crystal	space group	system	method	mean atomic volume [Å^3/atom]
Si2GeSn	P2/m	+1.5% biaxial strain in the (010) plane	DFT-LDA	23.9